Computed values

| crystal | symmetry | theory | result |
|---|---|---|---|
| Li5NiOF5 | P4/mmm | r2SCAN | density 3.41 g/cm3; atomisation energy per atom 4.43 eV atom⁻¹ |
| Cs2HfO3 | Cmcm | r2SCAN+rVV10 | formation energy -2.65 eV atom⁻¹ |
| MgMn6Ga4Sn2 | P6/mmm | r2SCAN | formation energy -0.14 eV atom⁻¹ |
| RbVWBr6 | P3m1 | r2SCAN+U+rVV10 | density 4.43 g/cm3 |
| LiScSi2O6 pyroxene | C2/c | AFQMC on the volume (against r2SCAN) | volume correction ΔV/V from AFQMC -0.7 % |
| scandium sesquiselenide | Fddd | r2SCAN+rVV10 | shear modulus 37 GPa; elastic modulus 91 GPa |
| SrAg2Si2 | I4/mmm | r2SCAN | magnetic moment per atom 0.00 μB/atom |
| CsCu3Se2 | C2/c | a learned potential, which relaxed it where DFT didn't | volume from machine-learning force field relaxation without DFT refinement 29.41 Å³ per atom; formation energy of the structure optimised solely with a machine-learnt potential -0.517 eV atom⁻¹; energy above hull (E_hull) from relaxation with only a machine learning interatomic potential 76 meV per atom |